gaseous [Pb(OtBu)2]2 by PBE0-D3(BJ) → d$_{min}$(Pb-O), central atom to ligand 2.130 Å, maximum Pb-O distance between the central atom and its ligands 2.312 Å, IAO atomic charge at the Pb center 0.95 e, net Bader charge on the Pb center 1.34 e, M···M distance (M = central atom) 3.428 Å
gaseous Pb(OtBu)2 by PBE0-D3(BJ) → d$_{min}$(Pb-O), central atom to ligand 2.067 Å, maximum Pb-O distance between the central atom and its ligands 2.103 Å, IAO atomic charge at the Pb center 0.94 e, net Bader charge on the Pb center 1.24 e